Task: estimate the HSE06 with spin–orbit coupling result for ThRhSb (F-43m, cubic).
Answer: undoped Seebeck coefficient (600 K) -126 μV/K and undoped Seebeck coefficient (900 K) -107 μV/K

Task: estimate the HSE06 with spin–orbit coupling result for AgAuS (P21/m).
Answer: undoped Seebeck coefficient (600 K) -242 μV/K and undoped Seebeck coefficient (900 K) -173 μV/K

Q: What does r2SCAN+rVV10 give for AlSiTe (R-3m, rhombohedral) (at 600 K)?
A: The median speed (heat carriers along the worst direction) is 0.88 km/s and the median lifetime (heat carriers along the worst direction) is 40 ps.

Q: What does r2SCAN with spin–orbit coupling give for holes in SiAsSe (Pnna, orthorhombic)?
A: The highest power factor over relaxation time (300 K) is 13 ×10¹⁰ W/(m K² s), the highest power factor over relaxation time (600 K) is 20 ×10¹⁰ W/(m K² s) and the highest power factor over relaxation time (900 K) is 21 ×10¹⁰ W/(m K² s).

Q: What does r2SCAN+rVV10 and r2SCAN give for CaSb2F8 (C2/m, monoclinic)?
A: The strongest infrared line is 335 cm-1, the strongest infrared line's intensity is 1021 km/mol, the total infrared intensity is 3854 km/mol and the highest polar longitudinal frequency is 602 cm-1.

Task: estimate the r2SCAN with spin–orbit coupling result for AgP2 (P21/c) (remark: The undoped crystal's own electrons and holes change the coefficient by 10 μV/K or more up to 10¹⁸ per cm³ at 900 K, and the second set's often at heavier doping and lower temperature too. Those values hang on the gap, and on giving electrons and holes the same relaxation time. r2SCAN usually makes a gap too narrow. HSE06 gives these bands a gap of 1.23 eV).
Answer: undoped Seebeck coefficient (600 K) 86 μV/K and undoped Seebeck coefficient (900 K) 73 μV/K

Task: estimate the r²SCAN result for CaTiN2 (Pna2_1, orthorhombic).
Answer: spontaneous polarisation 90.0 μC/cm², switching barrier upper bound 51.8 meV/atom, polar well depth upper bound 51.8 meV/atom, ideal switching field upper bound 32.5 MV/cm and non-polar reference's energy above the crystal 51.8 meV/atom

Q: What does r²SCAN give for K2ZnH4 (Pnma, orthorhombic)?
A: The mean phonon frequency (K) is 106 cm-1, the mean phonon frequency (Zn) is 129 cm-1 and the mean phonon frequency (H) is 883 cm-1.